First-principles data

[CCSD(T)//ωB97X-D3(BJ)] the gas-phase dissociative ionization e⁻ + ZnI2 → ZnI + I⁺ + 2 e⁻ (remark: not checked against measurements): thermodynamic energy threshold E_thr at 0 K = 13.48 eV
[PBEsol ΔSCF on r2SCAN geometries] monoclinic HfO2(010) between Mo(110) electrodes, Hf atom (bonded to 6 O at 2.03 to 2.33 Å; 2.9 Å into the monoclinic HfO2(010) from the electrode's outer plane) in a stack (remark: atoms' shifts narrowly missed their lab check; one small model of the interface; a final state screened by an electron from the metal, up to 1 eV under the poorly screened one; the oxide's binding energies are probably too high): Hf 4f binding energy relative to gas-phase HfF4 (solid referenced to the Fermi level, gas to the vacuum level) = -8.92 eV
[HSE06//r2SCAN+rVV10] diamond (100) surface, initially bare with (2×1) symmetric dimers, with 11.9 × 10¹⁴ F atoms/cm² adsorbed, removal of one surface atom as CF4(g), 1.01 nm² surface cell (remark: not checked against measurements; an upper bound; r2SCAN+rVV10's magnetism here may be an artefact): removal energy at the easiest site found, with any ligands taken from the surface = 7.26 eV
[r2SCAN-D4//ωB97X-D3(BJ)] the gas-phase dissociation Mo(MeCp)(CO)2 → Mo(MeCp)(CO) + CO (remark: not checked against measurements; a ground state's spin is unsure): dissociation energy at 0 K = 2.38 eV
[r2SCAN] body-centred cubic tungsten (110) surface carrying one sulfur adatom per surface cell, surface cell area 114 Å² (remark: not checked against measurements): k∥-conserving fraction of electron reflection = 0.85, share of reflected electrons that change band = 0.12
[transition-state theory on ωB97M-V//r2SCAN+rVV10] hydroxylated m-ZrO2(-111) surface (4.5 bridging OH/nm²), reaction O-H* + HfI4 → O-HfI3* + HI, at a gas pressure of 10 Pa, in a 1.33 nm² simulation cell (remark: r2SCAN+rVV10 missed its lab check on sticking probabilities; a lower path may exist; includes a rearrangement of the surface; other bonds change too): Arrhenius activation energy of the reaction from the adsorbed state at 250 °C = 1.18 eV, decadic logarithm of the rate coefficient in s⁻¹ for reaction out of the adsorbed state at 250 °C = 1.8
[ωB97M-V//ωB97X-D3(BJ)] the gas-phase reaction CH3CH2SH + cyclo[CH2SiH2CH2SiH2] → CH3CH2SSiH2CH2SiH2CH3, second reactant: a molecular model of a carbosilane ring of two Si; surface modeled: a low-k organosilicate: Eckart transmission coefficient for the highest-energy transition state at 100 °C = 1.9, Eckart transmission coefficient for the highest-energy transition state at 200 °C = 1.5, Eckart transmission coefficient for the highest-energy transition state at 300 °C = 1.3, Eckart transmission coefficient for the highest-energy transition state at 400 °C = 1.2
[HSE06] intact O2 molecule in the interstitial space of amorphous In–Ga–Zn oxide (In/Ga/Zn = 3/2/1), referenced to O2 gas with the Fermi level at the bottom of the conduction band, in the configuration beside a void that for defect charge 0 is triplet O2, one oxygen atom bonded to no metal and the other to indium at 2.58 Å (remark: a learned potential made the glass; not checked against measurements, and a related check on crystals missed; without dispersion; one site in one model): defect formation energy, q = 0 = 1.20 eV, defect formation energy, q = -1 = 0.55 eV, defect formation energy, q = -2 = 0.26 eV
[PBEsol on HSE06 geometries] monoclinic HfO2 [P2_1/c], nitrogen interstitial, q = 0, S = 1/2, approximately C1 symmetry: total net spin on hafnium atoms = 0.01 electrons, total net spin on nitrogen atoms = 0.64 electrons, total net spin on oxygen atoms = 0.36 electrons
[PBE0-D3(BJ)] gaseous Nb(SiMe3)F4: R(Nb-Si), central atom-ligand = 2.654 Å, smallest Nb-F interatomic distance, central atom to ligand = 1.845 Å, d_max(Nb-F), center to ligand = 1.870 Å, partial charge on the central Nb from IAO population analysis = 1.79 e, net atomic charge of the central niobium atom by Bader partitioning = 2.44 e
[LAK on r2SCAN geometries] a-InGaZnO (In:Ga:Zn = 3:1:2), O atom (neighbours In at 2.14 Å (which has 6 O), In at 2.15 Å (5 O), In at 2.20 Å (5 O), In at 2.53 Å (5 O); 2.52 Å from the defect) at an O vacancy (charge +1; the missing O was bonded to 3 In; nearest metals In at 2.0 Å, In at 2.0 Å, In at 2.2 Å, Ga at 3.5 Å and Zn at 3.7 Å) (remark: not checked against measurements; a learned potential made the glass; this form is never the stable one in HSE06): oxygen-17 isotropic hyperfine coupling (HFC) = -76.3 MHz, principal ¹⁷O hyperfine coupling constant of smallest magnitude = -68.1 MHz, principal value of A(¹⁷O) with the second-largest magnitude = -69.0 MHz, largest-magnitude principal value of the ¹⁷O hyperfine tensor = -91.7 MHz
[r2SCAN ΔSCF on HSE06 geometries] amorphous Al2O3/amorphous InGaZn4O7 heterostructure, Al atom (bonded to 4 O at 1.77 to 1.89 Å; 1.3 Å from the defect's centre; 2.1 Å into the amorphous Al2O3 from the interface) at an O vacancy with added 2 H (charge +2; 1.4 Å into the amorphous Al2O3 from the interface) in a stack (remark: atoms' shifts narrowly missed their lab check; one small model of the interface; includes a wider rearrangement of the stack; the frozen core made Al's shifts 12% off in test molecules): ΔEB(Al 2p) referenced to the average line position inside the a-Al2O3 layer without the defect = 1.07 eV
[LAK on r2SCAN geometries] a-InGaZnO4 (cooling rate 270 K/ps), In atom (neighbours O at 2.08, 2.12, 2.21, 2.24, 2.28 and 2.31 Å; nearest metal In at 3.17 Å; 5.89 Å from the defect) at an O vacancy holding one H (charge 0; as H on metal; the missing O was bonded to 1 In, 1 Ga and 2 Zn; nearest metals Ga at 1.8 Å, Zn at 2.1 Å, In at 2.4 Å, Zn at 2.6 Å and Ga at 2.6 Å) (remark: a learned potential made the glass; this form is never the stable one in HSE06): local s spin magnetization inside the PAW sphere = 0.002 electrons, l = 1 projected spin population in the atom's PAW augmentation sphere = 0.001 electrons, d spin density integrated over the atom's PAW sphere = 0.001 electrons
[r2SCAN] a-InGaZnO (In:Ga:Zn = 2:3:1), O atom (bonded to 3 In; 3.48 Å from the defect) at interstitial H (charge -1; as H on metal; nearest metals Ga at 1.6 Å, In at 2.2 Å, Ga at 3.0 Å, Zn at 3.0 Å and Ga at 3.3 Å) (remark: such values missed their lab check; a learned potential made the glass; usually not the lowest form at this charge; includes a lasting rearrangement of the glass; the sign means little, as η is near 1): ¹⁷O quadrupole coupling C_Q (eQV_zz/h) = 4.23 MHz, asymmetry parameter η of the electric field gradient tensor = 0.96
[PBEsol] orthorhombic SrSn [Cmcm], r2SCAN-optimized geometry with lattice parameters c < a < b: Sharvin conductance per unit area through the (111) plane = 0.250 ×10¹⁵ S/m²
[ωB97M-V//ωB97X-D3(BJ)] gas-phase dissociation SiF2(OEt)⁺ → SiF2 + OEt⁺ (rearranged) (remark: not checked against measurements): dissociation energy D_0 = 1.29 eV